Nb (Im-3m), Ir on Nb's site | PBEsol on r2SCAN geometries (remark: not checked against measurements) | Ir defect formation energy (reference: elemental bulk Ir): -1.78 eV
cubic Ru-Ti compound RuTi (Pm-3m, No. 221), Ag atom occupying a Ti lattice site | r2SCAN (remark: not checked against measurements; may not be converged with the cell's size) | solution energy of Ag relative to bulk Ag and bulk Ti: 2.84 eV